DFT results

ZnGaAsS in R3m was studied in HSE06, where its calculated band-gap energy equals 1.84 eV. Nb3MnC in Cmcm was studied in r²SCAN, where its bulk modulus B equals 162 GPa. Within r2SCANh, BaHfSe3 in Pnma is found to have a mean atomic volume of 27.6 Å³/atom. Within r²SCAN, N2WZn in P63/mmc, no. 194 is found to have a bulk modulus B of 289 GPa. Within r²SCAN, CrGa6Ti11 in P-62m, no. 189 is found to have a density ρ of 5.77 g/cm³, a signed distance to the hull of all other phases (positive above) of 28 meV per atom, a cohesive energy of 4.43 eV atom⁻¹ and a total DOS at the Fermi energy of 0.53 per eV per atom. MgRu3Sb3 in Ia-3d, no. 230 was studied in r2SCAN+rVV10, where its density ρ equals 9.22 g/cm³, its signed distance to the hull of all other phases (positive above) equals 219 meV per atom, its cohesive energy equals 4.38 eV atom⁻¹ and its total DOS at the Fermi energy equals 0.37 per eV per atom. ReB2-type B2Mn(20-21) was studied in r²SCAN, where its surface energy equals 2.70 J/m2. Within r²SCAN, CoP4Sr5 in Cmcm, no. 63 is found to have a calculated band-gap energy of 0.51 eV. BeC2O6Pb in C2, no. 5 was studied in HSE06, where its net magnetization equals 0.00 μB/atom. Within r²SCAN, B2CoFeY in I-4m2, no. 119 is found to have a modulus of rigidity (G) of 102 GPa and an elastic modulus of 249 GPa. Lu2O3 in C2/m, no. 12 was studied in r²SCAN, where its net magnetization equals 0.00 μB/atom. C3NbTa2 in Immm, no. 71 was studied in r²SCAN, where its Allen-Dynes logarithmic average frequency ωln calculated with the r2SCAN functional equals 21.7 meV, its London magnetic penetration depth of the defect-free crystal from r2SCAN equals 36 nm, its coherence length ξ of the defect-free superconductor calculated with the r2SCAN functional equals 57 nm, its relative spread of the superconducting gap Δk across the Fermi surface in r2SCAN equals 32 % and its r2SCAN product λ⟨ω²⟩ of EPC constant and mean square phonon frequency equals 1171 meV². Within r²SCAN, Mg3Sn in P63/mmc is found to have a ΔEf of -0.11 eV atom⁻¹. HgLi4S3 in Amm2, no. 38 was studied in HSEsol, where its calculated band-gap energy equals 3.69 eV. Within HSE06 with spin-orbit coupling, NaSrMgBiTe in P4/nmm is found to have a calculated band-gap energy of 0.84 eV. Within r²SCAN, As3BaMn3Ni in P4/nmm, no. 129 is found to have a calculated band-gap energy of 0.00 eV. In2SiTe5 in Imm2 was studied in r2SCAN+rVV10, where its calculated Eg (direct) equals 0.27 eV. Within r²SCAN, Ta2MoN5 in P321 is found to have a density ρ of 9.41 g/cm³, a signed distance to the hull of all other phases (positive above) of 247 meV per atom, a cohesive energy of 6.45 eV atom⁻¹ and a total DOS at the Fermi energy of 0.31 per eV per atom. Al2Se4Zn in Imma, no. 74 was studied in r²SCAN, where its ΔEf equals -0.85 eV atom⁻¹. HfAgSn2 in P4/mmm was studied in r²SCAN, where its mean atomic volume equals 23.6 Å³/atom. GeNi3S5 in Pbca, no. 61 was studied in r2SCAN+rVV10 (remark: the magnetic order is undecided), where its net magnetization equals 0.22 μB/atom. Within r²SCAN, Si5Y in R-3m, no. 166 is found to have a net magnetization of 0.00 μB/atom. AlMnNO5Zr2 in P31m, no. 157 was studied in r2SCAN+U, where its density ρ equals 5.03 g/cm³. Co3Pt2O7 in P3 was studied in r²SCAN, where its density ρ equals 9.58 g/cm³, its signed distance to the hull of all other phases (positive above) equals 94 meV per atom, its cohesive energy equals 4.76 eV atom⁻¹ and its total DOS at the Fermi energy equals 0.28 per eV per atom. CrGe3 in P6/mmm, no. 191 was studied in r²SCAN, where its net magnetization equals 0.00 μB/atom. BOs5Re4 in P2/m, no. 10 was studied in r²SCAN, where its mean atomic volume equals 13.5 Å³/atom. Within r2SCAN+DMFT at 600 K, paramagnetic, AlNi18O38 in R-3, no. 148 (double counting: following, bands: r2scan, kelvin: 600) is found to have a band gap of the paramagnetic state from DMFT of 0.0 eV, a DFT+DMFT mass enhancement factor of 1.09, a DMFT Sommerfeld coefficient per mole of formula units of 58.2 mJ/(mol K²), a maximum persistent local magnetic moment along one axis in the paramagnetic state (DMFT) of 0.06 Bohr magnetons and a largest DMFT instantaneous on-site magnetic moment (z component) of 1.18 Bohr magnetons. Hf4NiB in C2/m was studied in r²SCAN, where its mean atomic volume equals 17.1 Å³/atom. AlGe3La in R-3m, no. 166 was studied in r²SCAN, where its density ρ equals 5.35 g/cm³, its cohesive energy equals 4.25 eV atom⁻¹ and its total DOS at the Fermi energy equals 0.288 per eV per atom. Fe2LaSi4Y in Amm2, no. 38 was studied in r²SCAN, where its net magnetization equals 0.00 μB/atom. NaFe4Sb12 in Im-3 was studied in r²SCAN, where its net magnetization equals 0.00 μB/atom. Within r2SCAN+rVV10, from the elastic constants, ordered ZnSn0.5Si0.5N2 in Pc, no. 7 is found to have a polycrystalline longitudinal sound velocity of 7.17 km s⁻¹, a polycrystalline shear wave velocity vs of 3.94 km s⁻¹ and a θD from the elastic constants Cij of 574 K.